Within r2SCAN+D4, Br substituting for Te (site 5 of 5) in Se2Te5Zn7 (Cm) (1 in 15) is found to have a substitution energy E_sub of 1.06 eV. Within r2SCAN+SOC, Hg substituting for Al (next to 5 Al, 2 Rh and 2 Ti) in Al8CuRhTi2 (P4/mmm) (1 in 16) (remark: doubtful: it includes the strain energy of another functional's geometry) is found to have a substitution energy E_sub of 0.42 eV.